Calculated properties

orthorhombic La₂PtAu in Amm2 by PET-OMat-S (machine-learned potential) => formation energy -1.01 eV/atom
TiZrS2Se2 in P-3m1, neutral O interstitial, 24-atom cell, from the pure elements by LDA (remark: doubtful: it includes the strain energy of another functional's geometry) => formation energy 0.17 eV